SrGd2O4(101) [Pnma]/HfO2(100) [P4_2/nmc] stack, coincidence cell 3 | r2SCAN+rVV10 with HSE06 band edges (remark: 4f levels left out) | valence offset (film less substrate) -0.724 eV | conduction offset (film less substrate) -1.94 eV
Fm-3m SrO(100) on 4H SiC(11-20) | r2SCAN+rVV10 | work of separation 1.86 J/m² | shortest distance across 1.82 Å | interface dipole -5.43 eV
CdSe(11-20) [P6_3mc]/MgSb2O6(001) [P4_2/mnm] stack | r2SCAN+rVV10 with HSE06 band edges | valence offset (film less substrate) 1.71 eV | conduction offset (film less substrate) -0.105 eV
SnO2(110) [P4_2/mnm]/BaS3(100) [P-42_1m] stack, coincidence cell 2 | r2SCAN+rVV10 with HSE06 band edges | valence offset (film less substrate) -2.11 eV | conduction offset (film less substrate) -1.71 eV
IrO2(100) [P4_2/mnm] on a Ca2Ta2O7(110) [Fd-3m] substrate | r2SCAN+rVV10 with HSE06 band edges (remark: this method failed a lab check: a barrier's change between two metals on one substrate) | electron barrier 2.55 eV | hole barrier 1.16 eV
Al2O3(100) [C2/m]/CsPbBr3(010) [Pnma] junction | r2SCAN+rVV10 | work of separation 0.416 J/m² | shortest distance across 2.87 Å | interface dipole -0.648 eV
CdO(100) [Fm-3m]/Zr3GeO8(001) [I-42m] stack | r2SCAN+rVV10 with HSE06 band edges | valence offset (film less substrate) 1.77 eV | conduction offset (film less substrate) -3.07 eV
InGaTeO6 (space group P321) | G0W0@r2SCAN, before the exciton | calculated band gap by G0W0, before the exciton 4.20 eV
Ta2N(10-10) [P-31m]/ZrSe3(001) [P2_1/m] junction | r2SCAN+rVV10 (remark: this method failed a lab check: work of separation) | work of separation 2.11 J/m²
Fm-3m KF(100) on P42/nmc ZrO2(100), fit 2 | r2SCAN+rVV10 with HSE06 band edges | valence offset (film less substrate) -2.67 eV | conduction offset (film less substrate) 0.0414 eV
CaO(100) [Fm-3m]/Rb2S5(001) [P2_12_12_1] junction | r2SCAN+rVV10 | work of separation 0.355 J/m² | shortest distance across 2.95 Å | interface dipole -0.161 eV
amorphous Si0.6Al0.4O1.54N0.17 on GaN | dielectric-dependent PBE0 (remark: a learned potential made the glass) | calculated insulator gap 7.86 eV